Simulation summary

VPtS₂Se₂ in #164 (+1.6% (0001) biaxial strain, out-of-plane dimension fixed) was studied in PBE+D3(BJ), where its average nearest-neighbour interatomic distance equals 2.453 angstrom, its shortest V nearest-neighbour distance equals 2.429 angstrom and its d_max from V to its first coordination shell equals 2.526 angstrom. Within PBEsol, a sheet of HfZrBi₂ICl is found to have an average nearest-neighbour interatomic distance of 2.754 angstrom, a geometric thickness (center to center of the outermost atoms) of 4.383 angstrom, a cell parameter a of 6.757 angstrom, a unit cell dimension b of 7.708 angstrom and a ⟨d⟩ from the Bi site to its 3 NNs of 2.994 angstrom. Within PBEsol, wurtzite lithium fluoride (+2% (11-20) biaxial strain, out-of-plane dimension fixed) is found to have an average nearest-neighbour interatomic distance of 1.887 angstrom, a shortest Li nearest-neighbour distance of 1.887 angstrom and a d_max from Li to its first coordination shell of 1.898 angstrom. Within PBEsol, PbB₂GeO₆ in #148 (+3% (0001) biaxial strain, out-of-plane dimension fixed) is found to have an average nearest-neighbour interatomic distance of 1.573 angstrom, a shortest B nearest-neighbour distance of 1.395 angstrom and a d_max from B to its first coordination shell of 1.395 angstrom. CoFe in #35 (+4.5% (010) biaxial strain, out-of-plane dimension fixed) was studied in PBEsol, where its average nearest-neighbour interatomic distance equals 2.457 angstrom, its shortest Co nearest-neighbour distance equals 2.457 angstrom and its d_max from Co to its first coordination shell equals 2.522 angstrom. GeSn₅O₆ in #8 (lattice fixed to that of CdSn₅O₆) was studied in PBE, where its average nearest-neighbour interatomic distance equals 2.192 angstrom and its ⟨d⟩ from the Ge site to its 4 NNs equals 2.118 angstrom. ordered WS₁.₅Te₀.₅ in #44 (+1.6% (010) biaxial strain, out-of-plane dimension fixed) was studied in PBE+D3(BJ), where its average nearest-neighbour interatomic distance equals 2.468 angstrom, its shortest S nearest-neighbour distance equals 2.401 angstrom and its d_max from S to its first coordination shell equals 2.438 angstrom. GeSb2S4 in I-4m2 (on the lattice of GeSb2Se4) was studied in PBE, where its average nearest-neighbour interatomic distance equals 2.783 angstrom and its average first-shell bond length around the S site equals 2.847 angstrom. Within r2SCAN, Ti₃IrSi₄ in #6 (+1.6% (001) biaxial strain, out-of-plane dimension fixed) is found to have an average nearest-neighbour interatomic distance of 2.512 angstrom, a shortest Ir nearest-neighbour distance of 2.508 angstrom and a d_max from Ir to its first coordination shell of 2.702 angstrom. ordered Sc₀.₆Ga₀.₄N in #166 (lattice fixed to that of Sc₃In₂N₅) was studied in PBEsol, where its average nearest-neighbour interatomic distance equals 2.264 angstrom and its ⟨d⟩ from the Ga site to its 6 NNs equals 2.244 angstrom. Within PBE, ilmenite-type magnesium metagermanate (lattice fixed to that of MgCoO₃) is found to have an average nearest-neighbour interatomic distance of 1.895 angstrom and a ⟨d⟩ from the Ge site to its 6 NNs of 1.913 angstrom. half-Heusler MgCuSb in F-43m (+1.5% biaxial strain in the (001) plane, other dimensions held) was studied in PBEsol, where its average nearest-neighbour interatomic distance equals 2.697 angstrom, its shortest Mg nearest-neighbour distance equals 2.697 angstrom and its d_max from Mg to its first coordination shell equals 2.697 angstrom. Within PBE, ZrAl₃ (zirconium trialuminide) in #139 (lattice fixed to that of TiAl₃) is found to have an average nearest-neighbour interatomic distance of 2.718 angstrom and a ⟨d⟩ from the Zr site to its 12 NNs of 2.831 angstrom. GaAs in R-3m (on the lattice of GaP) was studied in r2SCAN, where its average nearest-neighbour interatomic distance equals 2.356 angstrom and its ⟨d⟩ from the As site to its 4 NNs equals 2.365 angstrom. ZrNbCN in P4/mmm (-1.5% uniaxial strain along [001], other dimensions held) was studied in PBEsol, where its average nearest-neighbour interatomic distance equals 2.205 angstrom, its shortest Nb nearest-neighbour distance equals 2.205 angstrom and its d_max from Nb to its first coordination shell equals 2.266 angstrom. Within r2SCAN, CuBr (copper(I) bromide) in #186 (lattice fixed to that of CuCl) is found to have an average nearest-neighbour interatomic distance of 2.303 angstrom and a ⟨d⟩ from the Br site to its 4 NNs of 2.320 angstrom.